Calculated properties

## Ta2W3Mo2 in R-3m, #166, +1% (0001) biaxial strain
DFT-PBEsol results
calculated band gap: 0.00 eV

## Ba6As3P in Cm, #8
DFT-PBEsol results
energy of formation: -1.04 eV per atom